Simulation summary

According to v2-sregTM, Sc-site Hf (Hf_Sc) in ScCrS₃ in R3̄, No. 148 (substituted fraction x = 1/6) has a net μ_spin per cell of 18.94 μB and a maximum local spin moment of 3.003 μB.
According to HSE12, Fe substituting for Cu in delafossite LaCuO2 in R-3m (1 in 8) has a net μ_spin per cell of 3 μB and a maximum local spin moment of 3.080 μB.
At the LDA level, a neutral As monovacancy (V_As) in LiBeAs in P6₃mc, No. 186 (72-atom host supercell) shows a net μ_spin per cell of 0.997 μB and a maximum local spin moment of 0.129 μB.
According to LDA, Ge substituting for In in wolframite-type InVO4 in P2/c (1 in 4) has a net μ_spin per cell of 1 μB and a maximum local spin moment of 0.982 μB.